1. HfO2(-111) (monoclinic, clean surface), S atom (bonded to H and C, and to Hf of the surface; donating an H bond to O) of intact adsorbed BuSH, coverage 0.76 per nm²: HSE06 ΔSCF on r2SCAN+rVV10 geometries (remark: its lab check passed, but had no case like this) binding energy E_b of the sulfur 2p3/2 level with respect to the vacuum level of the surface without adsorbates (calibrated to one measured line) 168.47 eV